Simulation summary

We ran DFT-PBE on GaCd₂Ni₃ (P4/mmm, #123) and found that its ρ_calc is 9.064 g/cc, its average nearest-neighbor distance ⟨d_NN⟩ is 2.604 Å, its lattice parameter a is 2.952 Å, its length of lattice vector c is 9.892 Å and its mean distance between the cadmium site and the 14 closest atoms is 2.897 Å.
When GeSi₂ (P3m1, #156) is calculated with CHGNet 0.3.0 (machine-learned potential), the bulk modulus K is 62 GPa.
When a sheet of BiSbTe3 is calculated with PBE+D3(BJ) (remark: doubtful), the harmonic mean of the directional hole effective masses is 0.254 m0.
When Pb₆SeTe₅ (C2/m, #12) (+2.4% biaxial strain in the (100) plane) is calculated with PET-OMAD-S (machine-learned potential), the atomic volume is 33.1 Å³ per atom.
When a freestanding sheet of VMoS₃Te (+2.4% biaxial strain in its plane) is calculated with DFT-r2SCAN, the magnetic moment is 0.10 μB/atom.
We ran MS2 on bcc molybdenum and found that its DOS within ~0.2 eV of E_F is 0.596 states/eV per atom and its ⟨v_F⟩ is 8.030 10⁵ m/s.
When CSi₇ (P3m1, #156) is calculated with DFT-PBEsol, the atomic volume is 17.5 Å³ per atom.
When LiBiO₃ (lithium bismuthate) (R3c, #161) (on the lattice of LiNbO3) is calculated with DFT-PBEsol, the lowest ω_opt(Γ) (< 0 if imaginary) is 159.6 cm⁻¹.
We ran DFT-r2SCAN on Ge₃ZrTi₂O₉ (P4/mmm, #123) and found that its formation energy is -2.14 eV per atom.
When ordered AlP₀.₇₅As₀.₂₅ (Pm, #6) is calculated with DFT-PBEsol, the lattice parameter a is 9.562 Å, the lattice parameter b is 3.906 Å, the length of lattice vector c is 9.564 Å, the ρ_calc is 2.720 g/cc, the average nearest-neighbor distance ⟨d_NN⟩ is 2.378 Å and the interaxial angle β in the conventional cell is 109.5 degrees.
When AlGa₃TlAs₅ (R3m, #160) is calculated with SCAN (remark: doubtful: it includes the strain energy of another functional's geometry), the formation energy is -0.29 eV per atom.
When Zr2AlC MAX phase (P63/mmc) is calculated with DFT-PBEsol, the atomic volume is 17.0 Å³ per atom.